Q: What does DFT (PBE) give for Fe5Ag5C2 (space group #216)?
A: The formation enthalpy is 0.5 eV atom⁻¹.

Task: estimate the DFT (PBE) result for In2PAs (space group P-4m2).
Answer: cell volume per atom 28 Å3/atom

Q: What does PET-OMat-S (machine-learned potential) give for Al5P3As2 (space group #160)?
A: The modulus of rigidity (Hill average) is 43.43 GPa, the Hill Young's modulus EH is 109.3 GPa, the elastic stiffness constant C11 is 141.3 GPa, the elastic stiffness constant C12 is 47.18 GPa, the elastic stiffness constant C13 is 37.84 GPa and the elastic stiffness constant C33 is 151.0 GPa.

In the lab, unstrained GaSe (phase not stated) shows a density of 5.03 g/cm³ (298 K). In the lab, unstrained GaSe (γ (3R), R3m) shows a = 3.755, c = 23.91 Å.
Task: estimate the PBE+D3(BJ) result for 3R-GaSe ((0001) biaxial strain, ε = +1.5%).
Answer: unit-cell parameter a 3.836 angstrom, lattice parameter c 23.55 angstrom, mass per unit volume 4.934 g cm⁻³, average nearest-neighbor distance ⟨dNN⟩ 2.476 angstrom, smallest first-neighbour distance of selenium 2.498 angstrom and maximum distance from Se to its first-shell neighbors 2.499 angstrom

Q: What does DFT (PBEsol) give for MgCdSc4O8 (space group #216)?
A: The cell volume per atom is 12 Å3/atom.

Task: estimate the PW91 result for NaCl-type CsF.
Answer: harmonic mean of the directional hole effective masses 1.842 m_e

Experimentally, unstrained KLaSiS4 (monoclinic) has a density of 3.127 g/cm³ (single crystal, from X-ray cell).
Task: estimate the DFT (r2SCAN) result for KLaSiS4 (space group #11) ((001) biaxial strain, ε = +1.2%).
Answer: unit-cell parameter a 6.690 angstrom, lattice constant b 6.697 angstrom, lattice parameter c 8.648 angstrom, mass per unit volume 2.998 g cm⁻³, average nearest-neighbor distance ⟨dNN⟩ 2.397 angstrom and smallest first-neighbour distance of silicon 2.101 angstrom

Task: estimate the WC result for TiV4C3 (space group P63/mmc) (at 5 GPa).
Answer: calculated electronic band gap 0.0 eV

Q: What does vdW-DF-cx give for MgCdZn2O4 (space group #38)?
A: The cell volume per atom is 14 Å3/atom.

Task: estimate the PET-MAD-S 1.6 (machine-learned potential) result for VWN2 (space group Pmm2) (at 10 GPa).
Answer: cell volume per atom 9 Å3/atom

Task: estimate the DFT (PBE) result for CaMn2Pb2 (space group #139) (AFM, alternating (110) planes).
Answer: mass per unit volume 7.482 g cm⁻³ and average nearest-neighbor distance ⟨dNN⟩ 2.910 angstrom

Q: What does AM05 give for HfSiO4 (space group #46) (uniaxial strain ε = -1% along [100]) (remark: doubtful)?
A: The harmonic mean of the directional hole effective masses is 1.957 m_e.

Task: estimate the r2SCAN+rVV10 result for CuSnO2 (space group P4mm).
Answer: electronic density of states near the Fermi level (within about 0.2 eV) 0.335 states/eV per atom and mean Fermi velocity ⟨vF⟩ 4.001 10⁵ m/s

Q: What does DFT (LDA) give for PdPtTe4O10 (space group #2) (remark: doubtful: the gap is so narrow that the bands may be inverted)?
A: The CBM effective mass is 1.58 m_e.

When Mn (I-43m) is measured, the shear modulus is 77 GPa. When Mn (α, I-43m) is measured, the Young's modulus is 198 GPa (298 K).
Task: estimate the DFT (PBE) result for Mn (space group Im-3m) (remark: not the ground state).
Answer: electronic density of states near the Fermi level (within about 0.2 eV) 2.045 states/eV per atom, mean Fermi velocity ⟨vF⟩ 2.615 10⁵ m/s, degree of spin polarisation around EF 52.36 %, modulus of rigidity (Hill average) 54.46 GPa, Hill Young's modulus EH 151.8 GPa and elastic stiffness constant C11 250.9 GPa

Task: estimate the DFT (PBE) result for Ni2AuSn (space group #221).
Answer: electronic density of states near the Fermi level (within about 0.4 eV) 0.556 states/eV per atom and total-energy difference E − E(ordered Fm-3m) 54.61 meV/atom